First-principles data

We ran PBEsol on IrPd₂Au₃ in No. 12 and found that its volume is 15.8 Å3/atom.
When Al₄TeSe₂S in No. 156 (+1.5% biaxial strain in the (0001) plane) is calculated with PBE+D3(BJ), the volume is 25.6 Å3/atom.